First-principles data

Formula	Space group	Theory	Result
C₁₀H₈N₄O₂	P1̄	HSE06 hybrid DFT	calculated least direct gap 2.92 eV; calculated band gap with spin-orbit coupling 2.92 eV
Sr₂Mg₁₇	R3̄m	r2SCAN meta-GGA	nearest neighbours (Mg–Mg) 3.02 Å; nearest neighbours (Sr–Mg) 3.68 Å
Ca₂Ni₂Ag	Immm	r2SCAN meta-GGA	permittivity at 633 nm (ε1) -1.1; permittivity at 633 nm (ε2) 15
Li₂CoGeS₄	Pc	r2SCAN meta-GGA	quadrupole coupling size (Ge) 2.19 MHz; highest NQR line (Ge) 0.348 MHz
Ni₂B	Pnma	r2SCAN meta-GGA	mean Bader basin volume (Ni) 9.3 Å³; mean Bader basin volume (B) 7.3 Å³
Ba₆AsP₂O	P2₁/c	r²SCAN+rVV10	magnetic moment 0.10 μB per atom
Y2WMnSi2C	Cm	r2SCAN meta-GGA	calculated band gap with spin-orbit coupling 0.00 eV
TlGa3Cl8	C2/m	r²SCAN + spin-orbit coupling	r2SCAN gap with the coupling 4.01 eV
CaCeNb₂O₈	I4̄	r2SCAN meta-GGA	nearest neighbours (Nb–O) 1.87 Å; nearest neighbours (Ce–O) 2.34 Å; nearest neighbours (Ca–O) 2.40 Å
LaRhPd₂Al₄	R3̄m	r2SCAN meta-GGA	unscreened plasma energy of free electrons 4.31 eV; least unscreened plasma energy over polarisations 3.08 eV; lowest plasmon 15.16 eV; plasmonic quality −ε1/ε2 at 633 nm 0.29; sunlight absorbed by an opaque piece 41 %; daylight through a 10 nm film 36 %
Ca₂MgZn₄Ga₃	P4̄m2	r2SCAN meta-GGA	mean Bader basin volume (Ca) 14.8 Å³; mean Bader basin volume (Mg) 7.3 Å³; mean Bader basin volume (Zn) 21.9 Å³; mean Bader basin volume (Ga) 23.5 Å³
Cu₁₂Mo₃O₁₆(SO₄)₅	Pm	r²SCAN shifted to the HSE06 gap	refractive index at long wavelengths 1.96; electronic permittivity 3.83; refractive index at 589 nm 2.03; birefringence at long wavelengths 0.058; birefringence at 589 nm 0.078; Abbe number 17
HfCrMn	Pm	r2SCAN meta-GGA	volume 15.9 Å³ per atom
Mg₇In₄	P6̄m2	r2SCAN meta-GGA	plasma frequency 5.25 eV; rms Fermi velocity 9.24 ×10⁵ m/s; resistivity times mean free path 18.1 ×10⁻¹⁶ Ω m²; lowest plasma frequency 3.92 eV; highest plasma frequency 7.22 eV; resistivity times mean free path along best axis 11.1 ×10⁻¹⁶ Ω m²
SrZn₄Ga₃	P4/mmm	r2SCAN meta-GGA	quadrupole coupling size (Zn) 4.77 MHz; highest NQR line (Zn) 1.38 MHz
ZrTi₂Fe	P4/mmm	r2SCAN meta-GGA	mean Bader basin volume (Zr) 21.9 Å³; mean Bader basin volume (Ti) 13.2 Å³; mean Bader basin volume (Fe) 18.8 Å³
NdTa₃O₉	P2₁/m	r2SCAN meta-GGA	electron density of states mass 1.1 m_e; effective density of conduction states at 300 K 2.9e+19 per cm³; distance to the next conduction band 0.15 eV; hole mass 3.8 m_e; hole density of states mass 11 m_e; effective density of valence states at 300 K 8.6e+20 per cm³
Mg₄AlSn	P4/mmm	r2SCAN meta-GGA	field gradient Vzz (Mg) 0.16 ×10²¹ V/m²; field gradient's asymmetry (Mg) 0.07; quadrupole coupling size (Mg) 0.757 MHz; highest NQR line (Mg) 0.227 MHz; field gradient Vzz (Al) -0.99 ×10²¹ V/m²; field gradient's asymmetry (Al) 0.00
K₂NbSi₆O₁₅	P1̄	r2SCAN meta-GGA	electron effective mass 29.00 electron masses
La₂MnNiGe₄	Amm2	r2SCAN meta-GGA	elastic constant (C44) 52.8 GPa; elastic constant (C55) 51.8 GPa; elastic constant (C66) 33.2 GPa
Sr₆Bi₂AsS	P2₁/c	r²SCAN+rVV10	mean Bader basin volume (Sr) 23.6 Å³; mean Bader basin volume (Bi) 68.6 Å³; mean Bader basin volume (As) 47.7 Å³; mean Bader basin volume (S) 38.7 Å³
Cs5SiAs3	Pnma	r²SCAN+rVV10	hole mass (along b) 1.6 m_e; hole mass (along a) 5.0 m_e; hole mass (along c) 7.2 m_e
C10H10B2N4	P21/m	r²SCAN+rVV10	calculated least direct gap 4.36 eV
Y₂FeC	Immm	r²SCAN+rVV10	shear modulus 41.6 GPa; Young's modulus 104 GPa; Poisson ratio 0.25; density 4.83 g/cm³; hydrostatic bulk modulus 65.4 GPa; universal anisotropy index 1.5